First-principles data

We ran LAK on K2PdS2 in Immm and found that its calculated band gap is 1.56 eV.